Crystal; Space group; Case; Functional; Volume [Å³/atom]
Ag2HgSiSe3Te; No. 8; +1.5% equibiaxial strain in (010); DFT-PBEsol; 26.7
Mn4CoAl5; No. 123; -0.5% equibiaxial strain in (001); PET-OMat-S (machine-learned potential); 12.9
Cu3VSe2Te2; No. 160; -; MACE-MPA-0 (machine-learned potential); 24.5
Mg2HfAsO6; No. 146; -; DFT (r2SCAN); 10.8